Computed values

- amorphous In-Zn-O with In:Zn = 1:1, O atom (bonded to 2 In and 1 Zn; to 3 In and 1 Zn without the defect; 3.70 Å from the defect) at an O vacancy with one H 3.6 Å away (charge -1; as H on metal; the missing O was bonded to 1 In and 3 Zn; the metals nearest to the vacant site are In at 2.0 Å, Zn at 2.1 Å, In at 2.4 Å, In at 2.6 Å and Zn at 3.1 Å): r²SCAN (remark: such values missed their lab check; a learned potential made the glass; it may ionize in a larger cell; metals trap two of the electrons, and in HSE06 such forms are almost never as stable as charge +1; the sign means little, as η is near 1) NQCC C_Q for ¹⁷O 4.40 MHz, quadrupole asymmetry parameter η 0.92
- amorphous InGaZnO_x (In/Ga/Zn molar ratio 5/1/3), O atom (bonded to 2 In and 1 Zn at 1.89 to 2.10 Å), defect-free, quenched sample 5: r²SCAN (remark: such values missed their lab check; a learned potential made the glass; the sign means little, as η is near 1) NQCC C_Q for ¹⁷O 3.21 MHz, quadrupole asymmetry parameter η 0.98
- amorphous In-Ga-Zn oxide (In:Ga:Zn = 2:1:1), O atom (bonded to 1 In, 1 Ga and 1 Zn; 2.76 Å from the defect) at an O vacancy holding one H (charge -1; as H on metal; the missing O was bonded to 1 In, 1 Ga and 1 Zn; nearest metals Zn at 1.5 Å, Ga at 1.8 Å, In at 2.0 Å, Ga at 2.7 Å and Zn at 3.5 Å): HSE06 on r2SCAN geometries (remark: such values missed their lab check; a learned potential made the glass; the structure isn't a minimum in HSE06; it may ionize in a larger cell; metals trap two of the electrons, and in HSE06 such forms are almost never as stable as charge +1) NQCC C_Q for ¹⁷O 4.07 MHz
- amorphous In-Ga-O with In:Ga = 1:1, O atom (bonded to 3 In and 1 Ga; 3.38 Å from the defect) at interstitial H (charge -1; as H on metal; nearest metals In at 1.8 Å, In at 2.0 Å, Ga at 3.1 Å, Ga at 3.5 Å and Ga at 3.7 Å): LAK on r2SCAN geometries (remark: such values missed their lab check; a learned potential made the glass; usually not the lowest form at this charge) NQCC C_Q for ¹⁷O 1.87 MHz
- amorphous In-Zn-O with In:Zn = 5:1, O atom (bonded to 3 In at 2.07 to 2.12 Å), defect-free, quenched sample 7: r²SCAN (remark: such values missed their lab check; a learned potential made the glass) NQCC C_Q for ¹⁷O 5.81 MHz, quadrupole asymmetry parameter η 0.29
- amorphous InGaZnO_x (In/Ga/Zn molar ratio 2/3/1), O atom (bonded to 2 Ga and 1 Zn; 2.85 Å from the defect) at an O vacancy (charge +2; the missing O was bonded to 1 In, 2 Ga and 1 Zn; nearest metals In at 2.0 Å, Ga at 2.0 Å, Zn at 2.2 Å, Ga at 2.4 Å and Ga at 3.4 Å): r²SCAN (remark: such values missed their lab check; a learned potential made the glass; includes a lasting rearrangement of the glass) NQCC C_Q for ¹⁷O 4.78 MHz, quadrupole asymmetry parameter η 0.84
- amorphous InGaZnO_x (In/Ga/Zn molar ratio 3/2/1), O atom (neighbours Ga at 1.83 Å (which has 3 O), Ga at 1.88 Å (4 O), Zn at 2.01 Å (4 O); 1.74 Å from the defect) at an O vacancy (charge 0; the missing O was bonded to 1 In, 1 Ga and 1 Zn; nearest metals Zn at 2.1 Å, In at 2.3 Å, Ga at 2.5 Å, Ga at 2.6 Å and Zn at 3.2 Å): LAK on r2SCAN geometries (remark: such values missed their lab check; a learned potential made the glass) NQCC C_Q for ¹⁷O 4.22 MHz, quadrupole asymmetry parameter η 0.32
- amorphous InGaZnO_x (In/Ga/Zn molar ratio 3/1/1), O atom (bonded to 3 In at 2.08 to 2.17 Å), defect-free, quenched sample 5: HSE06 on r2SCAN geometries (remark: such values missed their lab check; a learned potential made the glass) NQCC C_Q for ¹⁷O 5.28 MHz
- amorphous In-Zn oxide (In:Zn = 1:3), O atom (bonded to 3 Zn; to 4 Zn without the defect; 2.07 Å from the defect) at an O vacancy (charge +2; the missing O was bonded to 4 Zn; nearest metals Zn at 1.8 Å, Zn at 1.9 Å, Zn at 2.0 Å, Zn at 2.1 Å and Zn at 3.0 Å): HSE06 on r2SCAN geometries (remark: such values missed their lab check; a learned potential made the glass) NQCC C_Q for ¹⁷O 3.78 MHz
- amorphous InGaZnO_x (In/Ga/Zn molar ratio 1/4/1), O atom (bonded to 3 Ga; to 2 Ga without the defect; 3.00 Å from the defect) at interstitial H (charge +1; as a hydroxyl; nearest metals Zn at 2.5 Å, Ga at 2.6 Å, In at 2.6 Å, Ga at 2.8 Å and Ga at 2.8 Å): HSE06 on r2SCAN geometries (remark: such values missed their lab check; a learned potential made the glass; includes a lasting rearrangement of the glass) NQCC C_Q for ¹⁷O 6.65 MHz
- amorphous In-Zn-O with In:Zn = 2:1, O atom (bonded to 2 In and 2 Zn; 3.20 Å from the defect) at an O vacancy (charge 0; the missing O was bonded to 4 In; nearest metals In at 1.7 Å, In at 2.4 Å, In at 2.5 Å, In at 2.8 Å and Zn at 3.7 Å): r²SCAN (remark: such values missed their lab check; a learned potential made the glass; includes a lasting rearrangement of the glass; the sign means little, as η is near 1) NQCC C_Q for ¹⁷O -1.23 MHz, quadrupole asymmetry parameter η 0.96
- amorphous In-Ga-O with In:Ga = 1:5, O atom (bonded to 1 In and 2 Ga; 3.24 Å from the defect) at an O vacancy holding two H (charge +2; as one H on metal and a hydroxyl; the missing O was bonded to 1 In and 2 Ga; nearest metals Ga at 1.8 Å, Ga at 1.9 Å, In at 2.3 Å, Ga at 3.1 Å and Ga at 3.3 Å): HSE06 on r2SCAN geometries (remark: such values missed their lab check; a learned potential made the glass) NQCC C_Q for ¹⁷O 5.31 MHz
- amorphous InGaZnO_x (In/Ga/Zn molar ratio 4/1/1), O atom (bonded to 4 In; 2.67 Å from the defect) at an O vacancy holding one H (charge -1; as H on metal; the missing O was bonded to 4 In; nearest metals In at 1.8 Å, In at 2.1 Å, In at 2.5 Å, In at 2.5 Å and Ga at 3.4 Å): LAK on r2SCAN geometries (remark: such values missed their lab check; a learned potential made the glass; it may ionize in a larger cell; metals trap two of the electrons, and in HSE06 such forms are almost never as stable as charge +1; the sign means little, as η is near 1) NQCC C_Q for ¹⁷O 1.66 MHz
- amorphous form of Ga2O3, O atom (bonded to 3 Ga; 2.36 Å from the defect) at an O vacancy (charge +2; the missing O was bonded to 3 Ga; nearest metals Ga at 2.1 Å, Ga at 2.2 Å, Ga at 3.0 Å, Ga at 3.1 Å and Ga at 3.3 Å): r²SCAN (remark: such values missed their lab check; a learned potential made the glass) NQCC C_Q for ¹⁷O 5.76 MHz, quadrupole asymmetry parameter η 0.15
- amorphous InGaZnO_x (In/Ga/Zn molar ratio 5/1/6), O atom (bonded to 3 In and 1 Zn; 2.81 Å from the defect) at interstitial H (charge +1; as a hydroxyl; nearest metals Zn at 2.2 Å, In at 2.5 Å, Zn at 2.5 Å, In at 2.5 Å and In at 2.6 Å): LAK on r2SCAN geometries (remark: such values missed their lab check; a learned potential made the glass) NQCC C_Q for ¹⁷O 1.44 MHz
- amorphous InGaZnO_x (In/Ga/Zn molar ratio 2/1/2), O atom (bonded to 2 In and 1 Zn; 2.61 Å from the defect) at interstitial H (charge -1; as H on metal; nearest metals Zn at 1.6 Å, In at 2.1 Å, In at 2.6 Å, In at 3.0 Å and In at 3.4 Å): r²SCAN (remark: such values missed their lab check; a learned potential made the glass; usually not the lowest form at this charge; the sign means little, as η is near 1) NQCC C_Q for ¹⁷O 5.51 MHz, quadrupole asymmetry parameter η 0.92
- amorphous form of In2O3, O atom (bonded to 3 In at 2.02 to 2.12 Å), defect-free, quenched sample 7: r²SCAN (remark: such values missed their lab check; a learned potential made the glass) NQCC C_Q for ¹⁷O 5.33 MHz, quadrupole asymmetry parameter η 0.54
- amorphous In-Zn-O with In:Zn = 1:2, O atom (bonded to 3 In and 1 Zn; 3.76 Å from the defect) at interstitial H (charge +1; as a hydroxyl; nearest metals Zn at 2.3 Å, Zn at 2.4 Å, In at 2.5 Å, Zn at 2.5 Å and Zn at 2.6 Å): r²SCAN (remark: such values missed their lab check; a learned potential made the glass) NQCC C_Q for ¹⁷O 2.77 MHz, quadrupole asymmetry parameter η 0.62
- amorphous InGaZnO_x (In/Ga/Zn molar ratio 1/1/4), O atom (bonded to 2 In, 1 Ga and 1 Zn; 3.94 Å from the defect) at an O vacancy holding one H (charge -1; as H on metal; the missing O was bonded to 1 Ga and 2 Zn; nearest metals Zn at 1.4 Å, Ga at 1.8 Å, Zn at 2.0 Å, Zn at 3.4 Å and In at 3.6 Å): LAK on r2SCAN geometries (remark: such values missed their lab check; a learned potential made the glass; it may ionize in a larger cell; metals trap two of the electrons, and in HSE06 such forms are almost never as stable as charge +1) NQCC C_Q for ¹⁷O 3.43 MHz
- amorphous Ga-Zn oxide (Ga:Zn = 2:1), O atom (bonded to 2 Ga and 1 Zn; 3.59 Å from the defect) at an O vacancy (charge 0; the missing O was bonded to 2 Ga and 2 Zn; nearest metals Ga at 1.6 Å, Ga at 1.8 Å, Zn at 2.5 Å, Zn at 2.6 Å and Zn at 2.8 Å): HSE06 on r2SCAN geometries (remark: such values missed their lab check; a learned potential made the glass) NQCC C_Q for ¹⁷O 4.31 MHz
- amorphous In-Ga-O with In:Ga = 2:1, O atom (bonded to 3 In and 1 Ga; 3.82 Å from the defect) at an O vacancy (charge 0; the missing O was bonded to 3 In; nearest metals In at 1.7 Å, In at 2.0 Å, In at 2.2 Å, In at 3.2 Å and In at 3.3 Å): HSE06 on r2SCAN geometries (remark: such values missed their lab check; a learned potential made the glass) NQCC C_Q for ¹⁷O 2.01 MHz
- amorphous form of InGaZnO4, O atom (bonded to 2 In and 1 Ga; 2.90 Å from the defect) at an O vacancy (charge +2; the missing O was bonded to 1 In, 1 Ga and 2 Zn; nearest metals Zn at 1.9 Å, Ga at 2.0 Å, Zn at 2.4 Å, In at 2.5 Å and Ga at 3.2 Å): r²SCAN (remark: such values missed their lab check; a learned potential made the glass) NQCC C_Q for ¹⁷O 6.02 MHz, quadrupole asymmetry parameter η 0.35
- amorphous In-Ga oxide (In:Ga = 1:2), O atom (bonded to 3 Ga at 1.83 to 1.87 Å), defect-free, quenched sample 7: r²SCAN (remark: such values missed their lab check; a learned potential made the glass) NQCC C_Q for ¹⁷O 5.49 MHz, quadrupole asymmetry parameter η 0.24
- amorphous InGaZnO_x (In/Ga/Zn molar ratio 1/3/2), O atom (bonded to 1 In and 3 Ga; 1.83 Å from the defect) at an O vacancy (charge +2; the missing O was bonded to 1 In and 2 Ga; nearest metals In at 2.2 Å, Ga at 2.4 Å, Ga at 2.8 Å, Ga at 2.9 Å and Zn at 3.0 Å): LAK on r2SCAN geometries (remark: such values missed their lab check; a learned potential made the glass) NQCC C_Q for ¹⁷O 1.55 MHz
- amorphous In-Ga-O with In:Ga = 3:1, O atom (bonded to 2 In and 1 Ga; 2.90 Å from the defect) at an O vacancy (charge +2; the missing O was bonded to 3 In; nearest metals In at 2.5 Å, In at 2.6 Å, In at 2.9 Å, Ga at 3.1 Å and In at 3.2 Å): r²SCAN (remark: such values missed their lab check; a learned potential made the glass; includes a lasting rearrangement of the glass) NQCC C_Q for ¹⁷O 3.94 MHz, quadrupole asymmetry parameter η 0.20
- amorphous In-Ga-Zn oxide (In:Ga:Zn = 10:1:1), O atom (bonded to 4 In; 3.27 Å from the defect) at interstitial H (charge -1; as a hydroxyl; nearest metals Ga at 2.7 Å, Zn at 2.7 Å, In at 2.8 Å, In at 3.0 Å and In at 3.2 Å): LAK on r2SCAN geometries (remark: such values missed their lab check; a learned potential made the glass; it may ionize in a larger cell; metals trap two of the electrons, and in HSE06 such forms are almost never as stable as charge +1; includes a lasting rearrangement of the glass) NQCC C_Q for ¹⁷O 2.35 MHz
- amorphous Ga-Zn-O with Ga:Zn = 1:5, O atom (bonded to 4 Zn; 2.98 Å from the defect) at an O vacancy (charge 0; the missing O was bonded to 4 Zn; nearest metals Zn at 1.5 Å, Zn at 1.5 Å, Zn at 1.9 Å, Zn at 2.4 Å and Zn at 3.4 Å): HSE06 on r2SCAN geometries (remark: such values missed their lab check; a learned potential made the glass) NQCC C_Q for ¹⁷O -1.88 MHz
- amorphous In-Zn-O with In:Zn = 1:5, O atom (bonded to 4 Zn; 2.72 Å from the defect) at an O vacancy (charge +2; the missing O was bonded to 4 Zn; nearest metals Zn at 1.7 Å, Zn at 2.4 Å, Zn at 2.7 Å, Zn at 2.9 Å and In at 3.1 Å): HSE06 on r2SCAN geometries (remark: such values missed their lab check; a learned potential made the glass; includes a lasting rearrangement of the glass) NQCC C_Q for ¹⁷O -2.52 MHz
- amorphous InGaZnO_x (In/Ga/Zn molar ratio 2/1/3), O atom (bonded to 1 In, 1 Ga and 1 Zn; 2.66 Å from the defect) at interstitial H (charge -1; as H on metal; nearest metals Zn at 1.7 Å, Zn at 1.8 Å, Zn at 1.9 Å, Ga at 3.5 Å and In at 3.5 Å): HSE06 on r2SCAN geometries (remark: such values missed their lab check; a learned potential made the glass; usually not the lowest form at this charge; includes a lasting rearrangement of the glass) NQCC C_Q for ¹⁷O 5.12 MHz
- amorphous Ga-Zn oxide (Ga:Zn = 1:1), O atom (bonded to 3 Ga; 3.06 Å from the defect) at an O vacancy with one H 2.8 Å away (charge -1; as H on metal; the missing O was bonded to 2 Ga and 1 Zn; the metals nearest to the vacant site are Ga at 1.5 Å, Zn at 1.9 Å, Ga at 2.1 Å, Zn at 3.3 Å and Ga at 3.4 Å): HSE06 on r2SCAN geometries (remark: such values missed their lab check; a learned potential made the glass; metals trap two of the electrons; the sign means little, as η is near 1) NQCC C_Q for ¹⁷O -4.96 MHz
- amorphous In-Ga-Zn oxide (In:Ga:Zn = 1:2:1), O atom (bonded to 2 In, 1 Ga and 1 Zn at 1.87 to 2.50 Å), defect-free, quenched sample 6: HSE06 on r2SCAN geometries (remark: such values missed their lab check; a learned potential made the glass; the sign means little, as η is near 1) NQCC C_Q for ¹⁷O 2.62 MHz
- amorphous Ga-Zn-O with Ga:Zn = 1:2, O atom (bonded to 4 Zn; 3.48 Å from the defect) at an O vacancy (charge +2; the missing O was bonded to 1 Ga and 3 Zn; nearest metals Ga at 2.1 Å, Zn at 2.3 Å, Zn at 2.4 Å, Zn at 2.5 Å and Zn at 3.2 Å): HSE06 on r2SCAN geometries (remark: such values missed their lab check; a learned potential made the glass) NQCC C_Q for ¹⁷O 4.25 MHz